transition-state theory on optB88-vdW//r2SCAN+rVV10 (no better than guessing on published processes) run on TiN(111), with a full layer of O in the places of the next N, and H on one O in three versus amorphous SiO2 with 4.1 OH per nm², initial uptake of tricarbonyl(trimethylenemethane)ruthenium after the inhibitor (dimethylamino)trimethylsilane (100 Pa; a full layer wherever it stays), precursor at 10 Pa (remark: r2SCAN+rVV10 missed its lab check on sticking probabilities; first steps on ideal surfaces, not a film's selectivity; one patch of a glass that a learned potential made; the limits are for a further step that takes 1 s or no time; the reference surface relaxed to a lower form; the slab has a lower form; this approach missed its lab check on selectivity; uptake on SiO2 is rough; uptake on oxidised TiN is rough) finished: log₁₀ of uptake rate on oxidized TiN over SiO2 (lower limit, 150 °C) = 19.3, log₁₀ of uptake rate on oxidized TiN over SiO2 (lower limit, 250 °C) = 15.7, upper limit of log10 of the uptake rate on oxidized TiN over that on SiO2 at 150 °C = 23.8, upper limit of log10 of the uptake rate on oxidized TiN over that on SiO2 at 250 °C = 20.3